Calculated properties

Calculations on Bi2In4S9 in P-3c1 with r2SCAN meta-GGA yield a shear modulus of elasticity of 24.9 GPa, an elastic modulus of 67.3 GPa, a Poisson ratio (ν) of 0.35, a volumetric mass density of 5.37 g/cm³, a B of 75.7 GPa and an elastic anisotropy index Aᵁ of 0.06.

With r²SCAN+U, we obtain for Rb2Co(SeO4)2·6H2O in P21/c a shear modulus of elasticity of 9.1 GPa, an elastic modulus of 24.5 GPa, a Poisson ratio (ν) of 0.34, a volumetric mass density of 2.87 g/cm³, a B of 25.8 GPa and an elastic anisotropy index Aᵁ of 0.77.

With r²SCAN+U, we obtain for monoclinic CeTaO₄ a shear modulus of elasticity of 60.7 GPa, an elastic modulus of 160 GPa, a Poisson ratio (ν) of 0.32, a volumetric mass density of 7.91 g/cm³, a B of 141 GPa and an elastic anisotropy index Aᵁ of 1.3.

Calculations on MgPd₂Sn₂ in Pmmn, #59 with r2SCAN meta-GGA yield a shear modulus of elasticity of 36.9 GPa, an elastic modulus of 98.4 GPa, a Poisson ratio (ν) of 0.33, a volumetric mass density of 8.01 g/cm³, a B of 98.6 GPa and an elastic anisotropy index Aᵁ of 0.27.